Compound & Symmetry & System & Method & Remark & Result \\
\hline
MgAs2 & I4122 & Be substituting for Mg, 1 in 16 & PBEsol & - & substitution energy 1.09 eV \\
HfTa2Nb2 & - & (0001) film, about 10 Å thick (on the ordered crystal's own axes), with V for the outermost Ta & HSE06 & - & computed band gap 0.00 eV \\
BiAlO3 & Pcca & - & r2SCAN & - & computed smallest direct gap 2.869 eV \\
RuBi₂O₆ & No. 12 & S substituting for Bi (S_Bi) (8-fold site), sublattice concentration 1/8 & BEEF-vdW & doubtful: it includes the strain energy of another functional's geometry & substitution energy 1.10 eV \\
Rb₂NaNbOF₅ & No. 107 & neutral F vacancy (V_F) (4-fold site), 30-atom supercell, elemental reference states & r2SCAN & - & formation energy 6.34 eV \\
Al₂Se₅ & No. 12 & sheet, number of layers: 1 & rVV10 & - & electron affinity 4.13 eV \\
Fe2Co5 & C2/m & - & PBEsol+DMFT & - & computed band gap 0.00 eV \\
AgCdHgAlS4 & Ama2 & - & r2SCAN+D3(BJ) & - & mean electron effective mass 0.19 electron masses \\
Ba₆Ni₅O₁₅ & No. 155 & - & r2SCAN & - & formation energy -2.05 eV per atom \\
CuNb2O6 & - & (100) film, about 11 Å thick (on the ordered crystal's own axes) & PBEsol+DMFT & not the ground state & largest lasting moment of a d shell in the paramagnet 0.823 μB; largest instantaneous moment of a d shell 0.932 μB \\
HfZr₂Rh₂NiAl₃ & No. 8 & neutral Rh vacancy (V_Rh), 27-atom supercell, elemental reference states & MACE-MPA-0 (machine-learned potential) & - & formation energy 2.71 eV \\
PtPdNi₂ & No. 123 & - & r2SCAN & - & density of states within about 0.4 eV of the Fermi level 1.122 states/eV per atom; spin polarisation near the Fermi level -64.76 %; largest spin moment on one atom 0.884 μB \\
Zr₅Te₄ & No. 87 & Cd substituting for Zr (Cd_Zr) (12-fold site), sublattice concentration 1/15 & HSE06 & - & density of states within about 0.4 eV of the Fermi level 0.440 states/eV per atom \\
Mg₅NiO₆ & No. 12 & neutral Mg vacancy (V_Mg) (site 1 of 3), cell size N_atoms = 36 & r2SCAN & - & net spin moment of the cell 4 μB; largest spin moment on one atom 1.395 μB \\
ordered GeS₀.₂₅Se₀.₇₅ & No. 36 & - & HSE06 & - & computed smallest direct gap 1.510 eV; hole mass (harmonic mean over directions) 0.377 m_e \\
Ni₄Zn₃Ga & No. 51 & - & HSE06 & - & density of states within about 0.4 eV of the Fermi level 0.268 states/eV per atom \\